Computed values

We ran PBEsol on the $\mathrm{Cr_{W}}$ defect in a sheet of WMo$_{2}$S$_{6}$ (1/4 substitution) and found that its ionization potential (IP) is 5.90 eV.
When the neutral $\mathrm{V_{Cu}}$ defect (6-fold site) in monoclinic ScCu$_{9}$Al$_{2}$ [C2/m] (36-atom simulation cell) is calculated with r2SCAN+D3(BJ)-ATM, the density of states N(E) averaged over approximately E$_{F}$ ± 0.4 eV is 0.422 states/eV per atom.
We ran r2SCAN on monoclinic ordered Ba$_{2.5}$Sr$_{0.5}$Pd$_{2}$Cd$_{2}$ [C2/m] and found that its average distance between Ba and its 7 nearest neighbours is 3.444 Å and its average distance between Sr and its 7 nearest neighbours is 3.554 Å.
When cubic Ag$_{4}$TeO$_{4}$S [P2$_{1}$3] is calculated with HSE06, the enthalpy of formation is -0.73 eV atom⁻¹.
We ran r2SCAN on rhombohedral KAcSeTe(11$\bar{2}$0) surface [R3m] (film thickness 9.3 Å) and found that its specific surface energy is 0.57 J m⁻².
We ran PBEsol on the (001) surface of LaZrCu [Cmcm] (4.9 Å film) and found that its density of states N(E) averaged over approximately E$_{F}$ ± 0.2 eV is 1.547 states/eV per atom.
We ran HSE06 on a neutral In vacancy in MnCo4In [F-43m] (24-atom cell, from the pure elements) (remark: doubtful: it includes the strain energy of another functional's geometry) and found that its E$_{f}$ is 2.99 eV.
We ran PBEsol on the $\mathrm{La_{Y}}$ defect in tetragonal CaYPd$_{5}$Si$_{2}$ [P4/mmm] (1/4 substitution) and found that its density of states N(E) averaged over approximately E$_{F}$ ± 0.4 eV is 0.479 states/eV per atom.
We ran HSE06 on monoclinic Ag$_{2}$Al(001) surface [C2/c] (film thickness 11.5 Å) and found that its vacuum work function is 4.63 eV.
We ran HSE06 on the neutral $\mathrm{Zr_{In}}$ defect in tetragonal Zr$_{2}$PdCu$_{3}$In$_{2}$ [P$\bar{4}$m2] (relative to the pure elements, supercell of 32 atoms) (remark: doubtful: it includes the strain energy of another functional's geometry) and found that its E$_{f}$ is 1.55 eV.
When monoclinic Mg$_{4}$CdGeS$_{4}$Te$_{2}$ [Cm] is calculated with PBEsol, the excess enthalpy over a mechanical mixture of P3m1 Mg$_{2}$CdS$_{2}$Te and P3m1 Mg$_{2}$GeS$_{2}$Te is -4.346 meV/atom.
When monoclinic IrInO$_{4}$(001) surface [P2/c] (film thickness 10.6 Å) is calculated with PBEsol, the specific surface energy is 1.36 J m⁻².
We ran r2SCAN+D3(BJ) on a neutral Cu vacancy (site 2 of 3) in RuCu3Al4 [P4/mmm] (32-atom cell) and found that its density of states N(E) averaged over approximately E$_{F}$ ± 0.4 eV is 0.324 states/eV per atom.
When the (101) surface of NaFeP [P4/nmm] (16.4 Å film) is calculated with optPBE-vdW, the theoretical E$_{g}$ is 0.00 eV.
We ran r2SCAN on the $\mathrm{F_{O}}$ defect (site 1 of 2) in rhombohedral MgMn$_{2}$SnO$_{6}$ [R3] (1/24 substitution) and found that its total magnetic moment per cell is 33 μ_B and its max. atomic spin moment m$_{s}$ is 4.170 μ_B.
When tetragonal Ta$_{2}$Ti$_{5}$WMo$_{4}$ [I4/mmm] is calculated with r2SCAN, the density of states N(E) averaged over approximately E$_{F}$ ± 0.4 eV is 1.306 states/eV per atom.